{"compound": "MoO8P2", "space_group": "P-3m1, No. 164", "method": "r2SCAN+rVV10", "me* in the ab plane [m0]": 0.53, "electron effective mass along [001] [m0]": 4.8}